Computed values

optB86b-vdW predicts that a bilayer of α-In2Se3-type In2Te3 (fourfold side up) on α-In2Se3-type In2Te3 (fourfold side down) in AbBcA AbCcA stacking (bottom-up stacking notation, uppercase anions) (remark: not checked against measurements; a layer's own planes slip at some shifts, so it may keep its form only by symmetry; sensitive to the choice of valence shells) has an energy relative to AbBcA BcAaB stacking of 168.06 meV per unit cell and an interlayer spacing between the facing atomic planes of 4.050 Å.